Ti6Al2As (P-62m) | PET-OMAD-S (machine-learned potential) | lowest zone-center optical phonon frequency (negative if imaginary): 119.7 cm^-1